{"formula": "thermal atomic layer deposition of Ir by sequential exposure of Ir(211) to (η⁵-C₅H₄Et)Ir(η⁴-1,3-C₆H₈) and N2H4", "case": "doses: 10 Pa for 2 s then 100 Pa for 10 s, with 5 s purges, chd: 1,3-cyclohexadiene", "xc": "a mean-field microkinetic model on r²SCAN+rVV10//rev-vdW-DF2 (worse than guessing on published processes)", "remark": "this model missed its lab check; every site acts as a step edge in the model; the precursor already loosens a ligand as it lands; the model has no sink for the precursor's carbon, so any that stays limits growth; no growth of Ir, with solid C favoured; that may be false, as this functional puts deposition too far uphill", "net Ir growth per cycle at 100 °C [atoms/nm²]": 0.00, "net Ir growth per cycle at 200 °C [atoms/nm²]": 0.0070, "net Ir growth per cycle at 300 °C [atoms/nm²]": 0.023}